Simulation summary

According to hybrid DFT (HSE06), the Al$_{\mathrm{Hf}}$–v$_{\mathrm{O}}$ center in polar orthorhombic HfO$_{2}$ (space group Pca2$_{1}$, No. 29) (charge 0, spin 1/2, on the O site with 4 Hf at a mean 2.18 Å, about C1 symmetry, nucleus: Hf with 6 O at 2.03 to 2.22 Å, 3.5 Å from the atom with the most spin) (remark: hardly checked against measurements for such a metal; the electron may be partly the host's own; the orbital term is left out, and may be large; the isotropic part lacks core polarization) has a principal ¹⁷⁷Hf hyperfine value (smallest in size) of 94.6 MHz, a principal ¹⁷⁷Hf hyperfine value (middle in size) of 100 MHz and a principal ¹⁷⁷Hf hyperfine value (largest in size) of 132 MHz.